According to r2SCAN, monoclinic Ba₈Cr₃N₈ in C2/m has a magnetic ordering temperature in the mean-field approximation of 70 K and a Weiss temperature of -60 K.
At the r2SCAN level, orthorhombic Ba₅AlIr₂O₁₁ in Pnma shows a magnetic ordering temperature in the mean-field approximation of 45 K, a Weiss temperature of -44 K, an energy span of the magnon dispersion of 24 meV and a largest spin-wave velocity of 21 km s⁻¹.